{"compound": "cubic barium fluoride", "space_group": "Fm-3m", "method": "HSE06", "calculated lowest direct bandgap [eV]": 8.87, "bandgap calculated with spin–orbit coupling (SOC) [eV]": 8.75, "observed": "smallest direct gap 11.0 eV (fluorite, single crystal, Γ15-Γ1 interband transition, above exciton peak, reflection spectra), band gap 11.0 eV (cubic fluorite)"}
{"compound": "In2S5", "space_group": "C2/c", "method": "r2SCAN+rVV10", "me* (15° from [100]) [m_e]": 0.32, "conduction-band effective mass normal to that direction [m_e]": 0.47}
{"compound": "La5NiRe3O16", "space_group": "P-1", "method": "r2SCAN+U", "B/G ratio": 2.48, "P-wave velocity VP [km s⁻¹]": 5.40, "sound velocity vT (shear mode) [km s⁻¹]": 2.77, "mean sound speed [km s⁻¹]": 3.10, "Debye temperature [K]": 394, "κph,min [W/mK]": 1.1}
{"compound": "Rb2LiAlH6", "space_group": "P-3m1", "method": "r2SCAN", "electron eff. mass (ab plane) [m_e]": 0.44, "electron effective mass along c [m_e]": 0.51}
{"compound": "C7H3O2N2Cl", "space_group": "P-1", "method": "r2SCAN+rVV10", "CBM effective mass [m_e]": 16.00}
{"compound": "MgV4Sb2(PO4)6", "space_group": "C2", "method": "r2SCAN+U", "absolute value of the nuclear quadrupole coupling constant of antimony [MHz]": 177, "highest NQR transition frequency for Sb [MHz]": 52.9}
{"compound": "Ca3Cd2O5", "space_group": "C2/m", "method": "r2SCAN", "effective mass of electrons at an angle of 17° to the normal of the (100) plane [m_e]": 0.31, "effective mass of electrons at an angle of 17° to the crystallographic c axis [m_e]": 0.36, "electron effective mass along the b axis [m_e]": 0.37}
{"compound": "BaSeS", "space_group": "Cmcm", "method": "r2SCAN+rVV10", "crystal density [g cm⁻³]": 4.56}
{"compound": "CsK2TlCl4", "space_group": "P2/m", "method": "HSE06", "calculated lowest direct bandgap [eV]": 5.14, "bandgap calculated with spin–orbit coupling (SOC) [eV]": 4.80, "calculated Eg^dir (with SOC) [eV]": 4.89}
{"compound": "La2AgAu3Ge4", "space_group": "P-4m2", "method": "r2SCAN", "electronic DOS at the Fermi energy [per eV per atom]": 0.29}
{"compound": "Ba2Zn7F18", "space_group": "P-1", "method": "HSE06", "calculated band gap [eV]": 6.74}
{"compound": "KTl3Be2F8", "space_group": "P-3m1", "method": "r2SCAN + spin-orbit coupling", "valence-band spin splitting [meV]": 0.00, "VB spin-splitting coefficient α [eV Å]": 0.00, "energy separation of the spin-split conduction bands [meV]": 0.00, "spin-splitting coefficient α for conduction electrons [eV Å]": 0.00}
{"compound": "ScAg2In", "space_group": "P63/mmc", "method": "r2SCAN", "electronic DOS at the Fermi energy [per eV per atom]": 0.60}
{"compound": "RuRh2", "space_group": "I4/mmm", "method": "r2SCAN", "imaginary part of the interband dielectric function at 3 eV": 19, "imaginary part of the interband dielectric function at 5 eV": 3.9}
{"compound": "rhombohedral silver tantalate", "space_group": "R3c", "method": "r2SCAN", "Vzz at the O nucleus [×10²¹ V/m²]": -1.28, "asymmetry parameter of the electric field gradient at O": 0.87, "absolute value of the nuclear quadrupole coupling constant of oxygen [MHz]": 0.790, "highest NQR transition frequency for O [MHz]": 0.213}
{"compound": "MgInGaS4", "space_group": "I-4", "method": "r2SCAN", "CBM effective mass [m_e]": 0.30}
{"compound": "Cs2CeBi2S6", "space_group": "C2/m", "method": "r2SCAN+rVV10", "ΔE(VB1–VB2) [eV]": 0.40}
{"compound": "cobalt(II) tetrachloroaluminate", "space_group": "C2/c", "method": "r2SCAN+U+rVV10", "bulk modulus B0 [GPa]": 13}
{"compound": "KYbSiS4", "space_group": "P21", "method": "r2SCAN shifted to the HSE06 gap", "refractive index approximately perpendicular to (001) at a wavelength of 589 nm": 2.43, "real part of the refractive index at 589 nm with the electric field 11° off the b axis": 2.86, "index of refraction at 13° to the a-axis for a wavelength of 589 nm": 2.99}
{"compound": "Sc4HfNi5", "space_group": "P4/mmm", "method": "r2SCAN", "Sc 3d orbital occupancy per atom": 1.9, "occupied Sc 3d band center relative to the Fermi level [eV]": -2.22, "Hf 5d orbital occupancy per atom": 3.2, "occupied Hf 5d band center relative to the Fermi level [eV]": -2.89, "Ni 3d orbital occupancy per atom": 8.9, "occupied Ni 3d band center relative to the Fermi level [eV]": -2.19}
{"compound": "tetragonal strontium disilicide", "method": "r2SCAN", "elastic stiffness constant C11 [GPa]": 93.4, "elastic stiffness constant C12 [GPa]": 35.1, "elastic stiffness constant C13 [GPa]": 27.3, "elastic stiffness constant C33 [GPa]": 166, "elastic stiffness constant C44 [GPa]": 41.5, "elastic stiffness constant C66 [GPa]": 45.0}
{"compound": "Bi3SeCl7", "space_group": "P3m1", "method": "r2SCAN+rVV10", "electron eff. mass (ab plane) [m_e]": 0.39, "electron effective mass along c [m_e]": 5.3}
{"compound": "phoenicochroite (lead chromate oxide)", "method": "r2SCAN", "Vzz at the Cr nucleus [×10²¹ V/m²]": -1.19, "asymmetry parameter of the electric field gradient at Cr": 0.41, "absolute value of the nuclear quadrupole coupling constant of chromium [MHz]": 4.32, "highest NQR transition frequency for Cr [MHz]": 2.22}
{"compound": "KNiInF6", "space_group": "P-31c", "method": "r2SCAN+U", "Vzz at the F nucleus [×10²¹ V/m²]": -6.88, "asymmetry parameter of the electric field gradient at F": 0.84}
{"compound": "Pa2F9", "space_group": "I-43m", "method": "r2SCAN", "total magnetic moment per atom [μB/atom]": 0.00}
{"compound": "Ba6Mg23", "space_group": "Fm-3m", "method": "r2SCAN", "electronic DOS at the Fermi energy [per eV per atom]": 0.63}
{"compound": "SrAsP2", "space_group": "C2/m", "method": "HSE06", "calculated band gap [eV]": 0.00}
{"compound": "Ti3C2S", "space_group": "P63/mmc", "method": "r2SCAN", "electronic DOS at the Fermi energy [per eV per atom]": 0.22}
{"compound": "ordered Mg0.5Hg0.5S", "space_group": "Pna21", "method": "r2SCAN", "mean Mg Bader volume [Å³]": 6.4, "mean Hg Bader volume [Å³]": 25.0, "mean S Bader volume [Å³]": 32.8}
{"compound": "CuIBr", "space_group": "P21/c", "method": "r2SCAN+U+rVV10", "V/N [A^3/atom]": 29.2}
{"compound": "Sr2ZnNbO6", "space_group": "C2/m", "method": "r2SCAN", "Sr 4d partial density of states at the Fermi level per eV per Sr atom": 0.016, "Zn 3d partial density of states at the Fermi level per eV per Zn atom": 0.25, "Nb 4d partial density of states at the Fermi level per eV per Nb atom": 0.030, "O 2p partial density of states at the Fermi level per eV per O atom": 0.44}
{"compound": "Hf3In", "space_group": "I4/mmm", "method": "r2SCAN", "unscreened Drude plasma energy [eV]": 3.61, "lowest principal unscreened plasma frequency [eV]": 2.29, "lowest bulk plasmon energy [eV]": 16.15, "solar energy absorption of an opaque layer [%]": 43, "T_vis of a 10 nm film [%]": 20, "width of the photon-energy range with hyperbolic dispersion [eV]": 0.00}